First-principles data

r2SCAN gives Vac_{O}^0 in VTiO3 (No. 148) a change in total supercell magnetisation on introducing a vacancy of 0.00 μB. r2SCAN gives Al3Ho2(301) surface (No. 43) a surface formation energy of 1.42 J m-2. the study of adsorption in the RPA (on RPBE's orbitals and structures) predicts that Nb2TaC2(0001) surface (No. 166) (sites: 2) has a ΔE_RPA(top − best non-top site) for CO of 0.70 eV. r2SCAN+U predicts that MnCeNa2O4 (No. 119) has a modulus of rigidity (G) of 56 GPa and an elastic modulus (E) of 140 GPa. rev-vdW-DF2 gives Mo2Te3Se (No. 156) a magnetic moment of 0.00 Bohr magnetons per atom. r2SCAN gives CuAu-ordered Ga2AsP (No. 115) a magnetic moment of 0.00 Bohr magnetons per atom. GW (G0W0 from r2SCAN) predicts that NaPrC2O6 (No. 26) (start: r²SCAN) (remark: 4f levels left out) has a computed band gap of 8.16 eV. r2SCAN predicts that LaSb3S6 (No. 11) has an electronic part of the relative permittivity at the r²SCAN level of 8.20.